First-principles data

* reaction AlH2(iPr-amd)* → AlH(iPr-amd)* + H* on Al/Co-terminated CoAl(110), iPr-amd: N,N'-diisopropylacetamidinate: optB88-vdW//rev-vdW-DF2 (remark: the same calculation in rev-vdW-DF2 missed its lab check) activation barrier from the adsorbed reactant 0.06 eV, energy of the transition state relative to the gas-phase reactant -3.80 eV
* wurtzite GaN (P63mc), interstitial Mo, net spin 0 μB at charge +4 and 1 μB at charge +3, in a metastable form at charge +3: HSE06 hybrid DFT (remark: such values missed their lab check) relaxation energy (charge +4, from the geometry of charge +3) 0.90 eV, Huang Rhys factor (charge +4, from the geometry of charge +3) 29, effective phonon energy (charge +4, along the +4/+3 configuration coordinate) 28 meV, relaxation energy (charge +3, from the geometry of charge +4) 0.99 eV, Huang Rhys factor (charge +3, from the geometry of charge +4) 33, effective phonon energy (charge +3, along the +4/+3 configuration coordinate) 27 meV
* ordered Hf0.5Zr0.5O2 (Pc, #7), Cu dopant on a Hf site, polar orthorhombic phase, Hf and Zr in alternate (001) planes, charge +1, spin 2, about C1 symmetry, nucleus: Hf with 7 O at 2.09 to 2.21 Å, 3.82 Å from the atom with the most spin: HSE06 hybrid DFT (remark: hardly checked against measurements for such a metal; this charge is never the stable one; a lower, rearranged state exists; the isotropic part lacks core polarization) principal ¹⁷⁷Hf hyperfine value (smallest in size) -4.93 MHz, principal ¹⁷⁷Hf hyperfine value (middle in size) -5.17 MHz, principal ¹⁷⁷Hf hyperfine value (largest in size) -5.37 MHz
* gaseous GaI3, name: gallium triiodide: B2GP-PLYP-D3(BJ)//ωB97X-D3(BJ) vertical ionization energy 9.58 eV
* pristine Cu(111), reaction imidazole → C3H3N2* + H* (by C-H scission), A = 0.88 nm², P = 10 Pa: transition-state theory on rev-vdW-DF2//r2SCAN+rVV10 (remark: this method missed its lab check on sticking probabilities) Arrhenius activation energy of the reaction from the adsorbed state (250 °C) 1.01 eV, log10 of the rate constant of the reaction from the adsorbed state in s⁻¹ (250 °C) 2.7, log10 of the reverse rate constant in s⁻¹ (250 °C) 4.4, log10 of the reaction probability per collision (250 °C) -7.0
* a free-standing (110) film of 8 cation layers cut from monoclinic (P21/c) ZrO2, 1×2 cell, bare: one-shot HSE06 on r2SCAN+rVV10 orbitals and geometries (remark: not checked against measurements; the k-mesh can miss a band edge) electron affinity (from the bulk band edge, mean of both faces) 1.50 eV
* Cl in place of one Ti atom in the top plane of the Si/Ti-terminated C54-TiSi2(131) surface, Cl relaxes to an off-site position, axes chosen so that a < b < c: BEEF-vdW on rescaled rev-vdW-DF2 geometries (remark: the same calculation in rev-vdW-DF2 missed its lab check on pure metals; metastable, as the impurity lies lower away from the site) substitution energy (Cl taken from gaseous HCl minus ½ H2, Ti returned to solid Ti) 0.65 eV
* gas-phase silylation Rh(EtCp)(CO)2 + SiH4 → Rh(SiH3)(CO)2 + EtCpH, EtCpH: 1-ethylcyclopentadiene: r2SCAN-D4//ωB97X-D3(BJ) (remark: not checked against measurements; the saddle lies below the separated products; part of the path wasn't followed, so the barrier may be higher) activation enthalpy at 298 K (from separated reactants, singlet path) 118.7 kJ/mol
* aqueous oxidation of the Ge-Ge bond of Ge(GeH3)(OH)2-GeH3 (a cluster model of germanium) by peracetic acid with HF, 3 additional explicit water molecules, 1 M preassociated etchant, stepwise oxidation: r2SCAN-D4/SMD//B3LYP-D4 (remark: this method missed its lab check) Gibbs energy of the reactant complex relative to the separated reactants (25 °C) 1.7 kJ/mol, Gibbs energy of the intermediate relative to the separated reactants (adduct, 25 °C) 17.6 kJ/mol, Gibbs energy of the second transition state relative to the separated reactants (2 Ge-O bonds form, Ge-Ge breaks and O-O breaks, 25 °C) 43.6 kJ/mol, Gibbs energy of the product complex relative to the separated reactants (25 °C) -363.7 kJ/mol
* otherwise H-terminated Ge(001)-(2×1), reaction PH3(g) → PH2* + H* (dissociative adsorption) at the two atoms of one dimer (bare Ge and bare Ge), A = 2.56 nm² per surface cell: RPBE//r2SCAN+rVV10 (remark: not checked against measurements) adsorption energy before reaction (negative if bound) -0.41 eV, reaction energy (from the separated reactants to the product) -1.01 eV
* Be-doped, O-deficient tetragonal HfO2 (P42/nmc) with Be on 3.12% of cation sites and compensating vacancies on 1.56% of O sites, Hf31BeO63 SQS supercell, one configuration, matched to the polar phase's (111) plane at 0% biaxial strain, own lowest-energy orientation: DFT-LDA (remark: not checked against measurements; the tetragonal cell is distorted, and is tetragonal only on average) mean optical permittivity 5.09
* reaction [Hf(OH)5(H2O)]⁻(aq) ⇌ [Hf(OH)6]²⁻(aq) + H⁺(aq): ωB97M-V/SMD//B3LYP-D4 with no outer waters and a literature proton hydration energy (remark: this method missed its lab check; the method's mean absolute error on like measurements is 4.1 log units) pKa at 25 °C 12.3, standard Gibbs energy of reaction at 25 °C 70.3 kJ/mol
* w-GaN:Dy with Dy at 25% of cation sites, σ = 0, monodomain, single SQS configuration, Ga36Dy12N48: r2SCAN+rVV10 clamped-ion piezoelectric constant e33 -0.85 C/m², internal-strain part of the piezoelectric constant e33 2.37 C/m², clamped-ion elastic constant C33 366 GPa
* BaTiO3 (perovskite, 8 f.u.) with 1 Y-for-Ti and 1 Ta-for-Ti substitutions, lowest-energy arrangement identified, zero stress, space group Cm (No. 8): HSE06 on r2SCAN+rVV10 geometries (remark: not checked against measurements) computed band gap 3.63 eV
* Ru(0001)-p(2×2)-O (θ = 1/4, hcp sites), O atom (in C7H5O2Ru; bonded to C, and to Ru of the surface; one of 2 alike) of reacted RuCpEt(CO)2 (split into C7H5O2Ru (on Ru) and C2H5 (on Ru)), adsorption density 0.99 nm⁻²: RPBE ΔSCF on r2SCAN+rVV10 geometries (remark: its lab check passed, but had no case like this; other products may be lower) core-level O 1s binding energy (from the Fermi level, calibrated to one measured line) 531.12 eV
* Fe-doped, O-deficient tetragonal Hf0.5Zr0.5O2 (P42/nmc) with Fe on 12.5% of cation sites and compensating vacancies on 3.12% of O sites, no applied stress, one SQS realization with cell contents Hf14Zr14Fe4O62: DFT (PBEsol) (remark: the same calculation in r2SCAN+rVV10 missed its lab check; the tetragonal cell is distorted, and is tetragonal only on average) energy relative to the polar Pca21 phase -23.7 meV per formula unit
* Ca and Si co-doped wurtzite AlN (8.33% and 8.33% of cation sites, respectively), (0001) growth plane, -3% biaxial strain, disorder represented by a single quasi-random Al40Ca4Si4N48 supercell: DFT-LDA (remark: not checked against measurements) longitudinal sound speed along c at open circuit 10.94 km/s
* (32-53) twin boundary of WC (WC structure): r2SCAN meta-GGA (remark: not checked against measurements) work of separation to the crystal's plain, relaxed faces 4.90 J/m², work of cleaving the perfect crystal on the boundary's planes 8.87 J/m²
* TiN (titanium nitride) (Fm-3m, #225), free-standing (111) nanofilm (thickness 1.1 nm), 9 atomic layers, Ti-terminated on both sides, T = 300 K, transport along [10-1]: RPBE on rescaled r2SCAN geometries (remark: not checked against measurements) ballistic conductance per width 9.59 G₀/nm, ballistic conductance per cross-sectional area 0.669 ×10¹⁵ S/m², ratio to the bulk's ballistic conductance per area 0.544, ratio to the bulk's conductivity (at the same constant relaxation time) 0.201, share of the ballistic conductance in the majority spin channel 46 %
* monoclinic hafnium oxide, Au dopant on a Hf site, spin state with total moment 0 μB for defect charge -3 and 1 μB for defect charge -4: HISS (remark: it has rearranged away from the named sites; one charge is never the lowest (negative U); from an extrapolated curve; such values missed their lab check) relaxation energy (charge -4, from the geometry of charge -3) 1.33 eV, Huang Rhys factor (charge -4, from the geometry of charge -3) 60
* hydroxylated wurtzite ZnO(0001), with 5.6 bridging OH per nm², reaction O-H* + GaMe3 → O-GaMe2* + CH4 (first ligand exchange), 1.08 nm² cell: r2SCAN+rVV10 (remark: this method missed its lab check on barriers; a more strongly bound state lies off this path; the polar slab has an unscreened field) activation barrier (from the adsorbed state) 1.17 eV
* bare Co(0001) surface, Cl atom (bonded to 3 Co of the surface) of reacted MoCl5 (split into Cl4Mo (on Co) and Cl (on Co)), adsorption density 1.19 nm⁻²: r2SCAN+rVV10 (remark: other products may be lower) shortest bond length Cl-Co (to the surface) 2.28 Å, longest bond length Cl-Co (to the surface) 2.40 Å, height above the adsorbate-free surface's top heavy atom 1.9 Å
* substitutional fluorine impurity (F_O) in amorphous In-Ga-Zn-O of composition In:Ga:Zn = 5:1:3, O site with bonds of 1.92 Å to Ga, 2.14 Å to Zn, and 2.26 and 2.28 Å to In before substitution: HISS (remark: a learned potential made the glass; not checked against measurements; one site in one model) reaction energy of filling the O vacancy (negative if favourable) (from ½F2, charge 0 when empty and +1 when filled, Fermi level at the conduction band minimum) -5.14 eV, reaction energy of filling the O vacancy (negative if favourable) (from ½F2, charge +2 when empty and +1 when filled, Fermi level at the conduction band minimum) -5.09 eV
* an O vacancy with added NH near the interface of amorphous Al2O3 on amorphous InGaZnO4, 0.2 Å into the amorphous InGaZnO4 from interface 1: r2SCAN meta-GGA (remark: one site in one model; the glass itself may hold the carrier; the passivant doesn't stay bonded at the defect; includes a wider rearrangement of the stack; an unsure charge correction; the same calculation in HSE06 missed its lab check) transition level above valence band of amorphous InGaZnO4 (+4/+3) 0.63 eV, transition level above valence band of amorphous InGaZnO4 (+3/0) 0.83 eV